{"formula": "CaLu2O4", "sg": "Pnma", "case": "(100) surface", "xc": "r2SCAN meta-GGA", "surface energy [J/m2]": 1.2}
{"formula": "ZrMo3Te6I2", "sg": "Cmcm", "xc": "r2SCAN+rVV10", "calculated least direct gap [eV]": 0.73}
{"formula": "Ta2NbN3", "sg": "P-62m", "case": "(10-11) face", "xc": "learned potential, on a structure that it relaxed and DFT didn't", "adsorption energy of H by a learned potential, on a structure that it relaxed and DFT didn't [eV]": -1.00, "adsorption energy of O by a learned potential, on a structure that it relaxed and DFT didn't [eV]": -2.04, "adsorption energy of CO by a learned potential, on a structure that it relaxed and DFT didn't [eV]": -1.41}
{"formula": "CsSeS3", "sg": "P1", "xc": "r2SCAN+rVV10", "formation energy [eV/atom]": -0.5}